Calculated properties

1. NaSn$_2$Br$_5$ in P2$_1$/m: r2SCAN+rVV10 with independent particles and HSE06's gap, at 589 nm birefringence at 589 nm (if below the direct band gap) 0.116, n at 589 nm (for ħω < direct E$_g$) 2.25
2. K$_{16}$O$_7$(O$_2$) in Immm: r2SCAN with independent particles and HSE06's gap, at 589 nm birefringence at 589 nm (if below the direct band gap) 0.024, n at 589 nm (for ħω < direct E$_g$) 1.73
3. Sr$_3$SnCl$_8$ in I4/mmm: r2SCAN+rVV10 with independent particles and HSE06's gap, at 589 nm birefringence at 589 nm (if below the direct band gap) 0.002, n at 589 nm (for ħω < direct E$_g$) 1.89
4. double perovskite strontium magnesium tungstate in I4/m: r2SCAN with independent particles and HSE06's gap, at 589 nm birefringence at 589 nm (if below the direct band gap) 0.007, n at 589 nm (for ħω < direct E$_g$) 2.10